Task: estimate the r2SCAN result for an O atom (bonded to 4 In; 3.51 Å from the defect) at interstitial H (charge -1; as a hydroxyl; nearest metals Ga at 2.3 Å, Zn at 2.4 Å, Zn at 2.7 Å, Ga at 2.8 Å and In at 2.9 Å) in low-density amorphous InGaZnO4 (5.53 g/cm³) (remark: such values missed their lab check; a learned potential made the glass; metals trap two of the electrons, and in HSE06 such forms are almost never as stable as charge +1).
Answer: ¹⁷O quadrupole coupling C_Q (eQV_zz/h) 2.02 MHz and EFG tensor asymmetry 0.72

Task: estimate the r2SCAN+rVV10 result for a C atom (bonded to 3 H and Al; one of 2 alike) of intact adsorbed AlMe2Cl on α-cristobalite SiO2(101) slab with a surface F density of 4.9 atoms/nm² (adsorbed at an areal density of 0.61/nm²).
Answer: interatomic distance between bonded C and H atoms 1.09 angstrom, interatomic distance between bonded C and Al atoms 1.94 angstrom and vertical distance above the highest heavy atom of the adsorbate-free surface 2.3 angstrom